r²SCAN gives Mg4IrCu (P4/mmm) a lattice constant a of 3.208 Å and a lattice constant c of 9.899 Å.
GGA-PBEsol gives Cl substituting for P in BaMnFeP2 (I-4m2) (1 in 10) a lattice constant a of 3.790 Å, a lattice constant c of 12.07 Å, a mean distance from the doped site to its 4 nearest neighbours of 2.160 Å and a change in volume per atom of -0.554 %.
r²SCAN predicts that Nb3Ag2 (Fmmm) has a lattice constant a of 4.767 Å, a lattice constant b of 4.770 Å, a lattice constant c of 15.56 Å, a density of 9.282 g/cm³, a mean distance to the nearest neighbour of 2.811 Å and a mean distance from Ag to its 14 nearest neighbours of 3.042 Å.
r²SCAN predicts that Ta2Pt9Ag (P4/mmm) has a lattice constant a of 3.984 Å and a lattice constant c of 11.83 Å.
r²SCAN gives Ga₄BP₅ (R3m, #160) a lattice constant a of 3.737 Å and a lattice constant c of 46.00 Å.
r²SCAN predicts that PtBa₆Sb₂ (P31m, #157) has a lattice constant a of 9.149 Å and a lattice constant c of 4.959 Å.
r²SCAN predicts that a Ge atom occupying an Al lattice site (next to 2 P and 2 Sb) in Al₂Ga₄P₃Sb₃ (Cm, #8) (1 in every 6 substituted) has a lattice constant a of 13.49 Å, a lattice constant b of 4.120 Å, a lattice constant c of 11.66 Å, a mean distance from the doped site to its 4 nearest neighbours of 2.608 Å and a change in volume per atom of 0.460 %.
r²SCAN predicts that CuY₂Mg₃ (R3̄m, #166) has a lattice constant a of 5.856 Å and a lattice constant c of 14.10 Å.
GGA-PBEsol predicts that a Hg atom occupying an Ag lattice site (site 1 of 2) in Ag₂GeS₃ (Cc, #9) (1 in every 12 substituted) has a lattice constant a of 6.702 Å, a lattice constant b of 12.03 Å, a lattice constant c of 6.816 Å, a mean distance from the doped site to its 4 nearest neighbours of 2.599 Å and a change in volume per atom of 1.429 %.
r²SCAN predicts that a Ta atom occupying a vanadium lattice site in trirutile V₂WO₆ (1 in every 8 substituted) has a lattice constant a of 4.651 Å, a lattice constant c of 8.918 Å, a mean distance from the doped site to its 6 nearest neighbours of 1.982 Å and a change in volume per atom of 1.902 %.
GGA-PBEsol predicts that a Cl atom occupying an O lattice site in BiY₂O₂ (I4/mmm, #139) (1 in every 10 substituted) has a lattice constant a of 3.897 Å, a lattice constant c of 13.18 Å, a mean distance from the doped site to its 4 nearest neighbours of 2.540 Å and a change in volume per atom of 1.981 %.
r²SCAN predicts that Cu₂RhSc (I4/mmm, #139) has a lattice constant a of 3.685 Å, a lattice constant c of 8.251 Å, a density of 8.150 g/cm³, a mean distance to the nearest neighbour of 2.606 Å and a shortest distance between two atoms of 2.606 Å.
r²SCAN gives a Cr atom occupying a Co lattice site (site 2 of 2) in Co₃Se₄O₁₀Cl₂ (C2/m, #12) (1 in every 6 substituted) a lattice constant a of 7.309 Å, a lattice constant b of 13.91 Å, a lattice constant c of 5.825 Å, a mean distance from the doped site to its 4 nearest neighbours of 1.980 Å and a change in volume per atom of 0.312 %.
GGA-PBEsol predicts that PdCo₂Fe₃ (P4/mmm, #123) has a lattice constant a of 2.721 Å and a lattice constant c of 19.00 Å.
GGA-PBEsol predicts that Ni₈Ir₂Fe (C2/m, #12) has a lattice constant a of 12.76 Å, a lattice constant b of 3.558 Å, a lattice constant c of 5.652 Å, a density of 12.25 g/cm³, a mean distance to the nearest neighbour of 2.463 Å and a β of the conventional cell of 106.0 °.
r²SCAN gives an Al atom occupying a Mg lattice site (12-fold site) in Zn₄LaMg₈ (C2/m, #12) (1 in every 16 substituted) a lattice constant a of 11.16 Å, a lattice constant b of 9.807 Å, a lattice constant c of 5.433 Å, a mean distance from the doped site to its 12 nearest neighbours of 2.999 Å and a change in volume per atom of -1.450 %.
GGA-PBEsol gives an Au atom occupying a Mg lattice site in VMg₂O₄ (Fd3̄m, #227) (1 in every 8 substituted) a lattice constant a of 8.436 Å, a mean distance from the doped site to its 6 nearest neighbours of 2.367 Å and a change in volume per atom of 3.807 %.
r²SCAN predicts that a Hf atom occupying a La lattice site in double perovskite La₂MgGeO₆ (1 in every 8 substituted) has a lattice constant a of 5.513 Å, a lattice constant c of 13.38 Å, a mean distance from the doped site to its 3 nearest neighbours of 2.187 Å and a change in volume per atom of 0.052 %.
r²SCAN predicts that a C atom occupying a N lattice site (next to 3 Mg and 3 Mo) in Mo₂ZnMgN₄ (P3̄m1, #164) (1 in every 16 substituted) has a lattice constant a of 2.912 Å, a lattice constant c of 10.82 Å, a mean distance from the doped site to its 6 nearest neighbours of 2.161 Å and a change in volume per atom of 0.861 %.
GGA-PBEsol gives a Cd atom occupying an Ag lattice site in AgCl (P4₂/mnm, #136) (1 in every 16 substituted) a lattice constant a of 7.053 Å, a lattice constant c of 4.313 Å, a mean distance from the doped site to its 4 nearest neighbours of 2.546 Å and a change in volume per atom of 0.662 %.
HSE06 predicts that a Tl atom occupying a Cs lattice site in CsHIF₇ (P1̄, #2) (1 in every 4 substituted) has a lattice constant a of 5.562 Å, a lattice constant b of 8.333 Å, a lattice constant c of 8.781 Å, a mean distance from the doped site to its 16 nearest neighbours of 3.323 Å and a change in volume per atom of -0.754 %.
GGA-PBEsol gives Bi₂CoLa₄ (Cmmm, #65) a lattice constant a of 5.137 Å, a lattice constant b of 16.57 Å, a lattice constant c of 4.827 Å, a density of 8.343 g/cm³, a mean distance to the nearest neighbour of 2.884 Å and a mean distance from Bi to its 16 nearest neighbours of 3.841 Å.
r²SCAN predicts that Al₄PtSi (P4/mmm, #123) has a lattice constant a of 4.247 Å and a lattice constant c of 5.780 Å.
r²SCAN predicts that a Fe atom occupying an In lattice site in InHf₃N₂ (P6₃/mmc, #194) (1 in every 6 substituted) has a lattice constant a of 3.199 Å, a lattice constant c of 20.07 Å, a mean distance from the doped site to its 12 nearest neighbours of 3.087 Å and a change in volume per atom of -1.025 %.